First-principles data

HSE06 hybrid DFT gives Be4Ni3Al5O16 in P1 a calculated band-gap energy of 2.3 eV. r2SCAN+rVV10 predicts that NiMo3Te4 in P-1 has a calculated band-gap energy of 0.0 eV. HSE06 hybrid DFT predicts that MgNi4Zn3 in I4/mmm has a calculated band-gap energy of 0.0 eV. r2SCAN+rVV10 predicts that In2SnS5 in P-1 has a calculated band-gap energy of 1.8 eV. HSE06 hybrid DFT gives cuprous ferrite in P3221 a calculated band-gap energy of 2.0 eV. Experiment gives CuFeO2 (delafossite, R-3m) a band gap of 1.5 eV. r2SCAN meta-GGA gives ScRuMoO6 in P-421m a calculated band-gap energy of 0.0 eV. r2SCAN meta-GGA predicts that MnAl2Si in P42/mnm has a calculated band-gap energy of 0.5 eV. r2SCAN meta-GGA predicts that ZrNb2O5 in P-1 has a calculated band-gap energy of 0.3 eV. HSE06 hybrid DFT gives zinc(II) oxide in Cmmm a calculated band-gap energy of 2.1 eV. In the lab, ZnO (P63mc) shows a band gap of 3.34 eV. GW (G0W0@HSE06) gives BePdW2O8 in P42/m (start: HSE06) a calculated band-gap energy of 5.1 eV. HSE06 hybrid DFT gives Cu15O12(AsO4)2 in C2/m a calculated band-gap energy of 1.4 eV. r2SCANh predicts that anosovite-type tantalum(V) nitride has a calculated band-gap energy of 2.2 eV. HSE06 hybrid DFT predicts that Li3Y3SnF16 in P-4 has a calculated band-gap energy of 7.8 eV. SCAN gives Ag2NbSbO6 in C2/m a calculated band-gap energy of 2.0 eV. r2SCAN+rVV10 predicts that GaHfSbO6 in P321 has a calculated band-gap energy of 4.0 eV. HSE06 hybrid DFT predicts that Sc2RhIr11Sn2B2 in P4mm has a calculated band-gap energy of 0.0 eV. r2SCAN meta-GGA predicts that Ba2CuInS4 in P21/m has a calculated band-gap energy of 0.3 eV. r2SCAN meta-GGA predicts that gallium(I) oxide in P-3m1 has a calculated band-gap energy of 0.0 eV. r2SCANh predicts that MgBeSe2 in Pna21 has a calculated band-gap energy of 4.4 eV. HSE06 hybrid DFT predicts that CaMo2O4 in I-4m2 has a calculated band-gap energy of 2.2 eV. HSE06 hybrid DFT predicts that WReN2 in P63/mmc has a calculated band-gap energy of 0.0 eV. r2SCAN+rVV10 gives ScSn2Bi3 in Pbam a calculated band-gap energy of 0.0 eV. r2SCAN+U predicts that IrWO6 in R-3 has a calculated band-gap energy of 0.0 eV. r2SCAN+rVV10 gives ZrSnW2N6 in C2/c a calculated band-gap energy of 1.3 eV.